Calculated properties

InF3 in Pm-3m; r2SCAN; electronic permittivity 2.02; lowest optical vibration at Γ 115 cm⁻¹; highest vibration at Γ, with the longitudinal shift 628 cm⁻¹
BN (boron nitride) in No. 44; r2SCAN; electronic permittivity 3.36 [experimental value: BN (zincblende, F-43m): electronic permittivity 4.46 (300 K)]
Cl4 Hg5 in No. 12; r2SCAN+rVV10; net magnetic moment 0.00 μB per atom
Bi1 Nb2 O8 Sm1 in No. 5; r2SCAN (remark: 4f levels left out); computed band gap 3.30 eV
CaRh2Si2 in I4/mmm; r2SCAN; formation energy -1.04 eV per atom
BaSrMg4 in P63mc; PBE; formation energy -0.10 eV per atom
Ca2 Mg1 P2 in No. 36; r2SCAN+rVV10; density 2.37 g/cm³; energy above competing phases -12 meV/atom; cohesive energy 3.92 eV/atom
K1 Sb1 in No. 14; r2SCAN+rVV10; hole mass in the heaviest direction 8.15 mₑ; holes' distance to the next band at their edge 0.13 eV; electrons' least distance to the next band, among the states near their edge 0.36 eV; holes' least distance to the next band, among the states near their edge 0.00 eV; complexity factor of the electrons 1.9